With r2SCAN molecular dynamics, we obtain for one impact of a neutral 50 eV Ar atom on non-crystalline SiO₂ having 1.4 free OH groups per nm² of surface (incident at 30° from the normal, on a line that passes 1.65 Å from O 0.6 Å below the top and 1.90 Å from Si 1.2 Å below the top, slab at 0 K, depths below the host's highest atom, negative above it) (remark: one trajectory, not a mean; a learned potential made the glass) a distance from the projectile to its nearest atom (at 26.7 fs) of 2.15 Å, a distance from the projectile to its nearest atom (at 31.2 fs) of 2.21 Å, a distance from the projectile to its nearest atom (at 53.6 fs) of 1.74 Å, a distance from the projectile to its nearest atom (at 60.5 fs) of 1.48 Å, a distance from the projectile to its nearest atom (at 96.5 fs) of 2.14 Å and a distance from the projectile to its nearest atom (at 240.5 fs) of 3.16 Å.
With r2SCAN molecular dynamics, we obtain for one impact of a neutral 25 eV O atom on clean β-Si₃N₄ (0001) surface after reconstruction (incident along the normal, on a line that passes 1.78 Å from N 0.8 Å below the top and 0.46 Å from Si 1.9 Å below the top, slab at 0 K, depths below the host's highest atom, negative above it) (remark: one trajectory, not a mean) a distance from the projectile to its nearest atom (at 0.5 fs) of 3.02 Å, a distance from the projectile to its nearest atom (at 4.1 fs) of 2.53 Å, a distance from the projectile to its nearest atom (at 7.7 fs) of 2.13 Å, a distance from the projectile to its nearest atom (at 11.3 fs) of 1.69 Å, a distance from the projectile to its nearest atom (at 15.6 fs) of 1.12 Å and a distance from the projectile to its nearest atom (at 16.2 fs) of 1.11 Å.
With r2SCAN molecular dynamics, we obtain for one impact of a neutral 25 eV He atom on bare W(100) (incident along the normal, on a line that passes 0.90 Å from W at the top and 1.31 Å from W 1.5 Å below the top, slab at 0 K, depths below the host's highest atom, negative above it) (remark: one trajectory, not a mean) a distance from the projectile to its nearest atom (at 12.7 fs) of 1.37 Å, a distance from the projectile to its nearest atom (at 15.1 fs) of 1.42 Å, a distance from the projectile to its nearest atom (at 40.7 fs) of 1.06 Å, a distance from the projectile to its nearest atom (at 47.9 fs) of 1.50 Å, a distance from the projectile to its nearest atom (at 96.4 fs) of 1.62 Å and a distance from the projectile to its nearest atom (at 191.6 fs) of 1.73 Å.
With r2SCAN molecular dynamics, we obtain for one impact of a neutral 25 eV Ar atom on monolayer graphene in vacuum (incident along the normal, aimed at a point 0.1 Å from the highest C atom, on a line that passes 0.10 Å from C at the top and 1.36 Å from C at the top, slab at 0 K, depths below the host's highest atom, negative above it) (remark: one trajectory, not a mean) a distance from the projectile to its nearest atom (at 1.2 fs) of 3.42 Å, a distance from the projectile to its nearest atom (at 7.1 fs) of 2.77 Å, a distance from the projectile to its nearest atom (at 13.1 fs) of 2.15 Å, a distance from the projectile to its nearest atom (at 19.8 fs) of 1.65 Å, a distance from the projectile to its nearest atom (at 23.1 fs) of 1.54 Å and a distance from the projectile to its nearest atom (at 33.3 fs) of 1.76 Å.
With r2SCAN molecular dynamics, we obtain for one impact of a neutral 15 eV Ar atom on GaN(0001) with 0.75 ML Cl (three per four top-layer Ga atoms) (incident along the normal, aimed at a point 0.1 Å from the middle of the widest gap between the top atoms, on a line that passes 0.89 Å from Ga 0.1 Å below the top and 0.96 Å from N 0.7 Å below the top, slab at 0 K, depths below the host's highest atom, negative above it) (remark: one trajectory, not a mean) a distance from the projectile to its nearest atom (at 53.5 fs) of 1.81 Å, a distance from the projectile to its nearest atom (at 59.1 fs) of 1.93 Å, a distance from the projectile to its nearest atom (at 101.2 fs) of 2.54 Å, a distance from the projectile to its nearest atom (at 143.3 fs) of 3.17 Å, a distance from the projectile to its nearest atom (at 162.9 fs) of 3.25 Å and a distance from the projectile to its nearest atom (at 202.2 fs) of 3.94 Å.
With r2SCAN molecular dynamics, we obtain for one impact of a neutral 50 eV Ar atom on clean Si₀.₅Ge₀.₅(100)-p(2×2) surface with buckled dimers (incident along the normal, aimed at a point 0.1 Å from the middle of the widest gap between the top atoms, on a line that passes 0.51 Å from Ge 2.9 Å below the top and 1.52 Å from Ge 4.3 Å below the top, slab at 0 K, depths below the host's highest atom, negative above it) (remark: one trajectory, not a mean) a distance from the projectile to its nearest atom (at 28.8 fs) of 1.40 Å, a distance from the projectile to its nearest atom (at 53.6 fs) of 1.87 Å, a distance from the projectile to its nearest atom (at 85.5 fs) of 2.66 Å, a distance from the projectile to its nearest atom (at 115.4 fs) of 3.15 Å and a distance from the projectile to its nearest atom (at 144.4 fs) of 4.22 Å.
Calculations on one impact of a neutral 15 eV Ar atom on silicon (100) (clean p(2×2) buckled-dimer starting surface, added fluorine coverage 13.5 nm⁻²) (incident along the normal, on a line that passes 0.72 Å from F 1.0 Å above the top and 1.81 Å from Si 0.2 Å below the top, slab at 0 K, depths below the host's highest atom, negative above it) with r2SCAN molecular dynamics (remark: one trajectory, not a mean) yield a distance from the projectile to its nearest atom (at 80.7 fs) of 2.43 Å, a distance from the projectile to its nearest atom (at 113.7 fs) of 2.68 Å, a distance from the projectile to its nearest atom (at 146.6 fs) of 3.00 Å, a distance from the projectile to its nearest atom (at 206.5 fs) of 3.17 Å and a distance from the projectile to its nearest atom (at 236.5 fs) of 3.43 Å.